DFT results

Within AMSET without the carriers' screening of phonons (r2SCAN's bands fitted to HSE06's, with spin-orbit coupling), CuCd2GaTe4 (I-4) (temperature: 300, bands: hse06, carriers: holes, doping: 19) is found to have a hole mobility at room temperature (AMSET) of 105 cm²/Vs, a hole drift mobility along the second-best axis at room temperature from AMSET of 99 cm²/Vs, a fraction of hole scattering due to polar phonons in the pure crystal at room temperature of 95 %, a Fröhlich scattering rate for holes in the pristine material at room temperature of 33.9 per ps, a μh (p = 10¹⁹ cm⁻³, 300 K, AMSET) of 71 cm²/Vs and an AMSET electrical conductivity at room temperature for a hole concentration of 10¹⁹ cm⁻³ of 114 S/cm.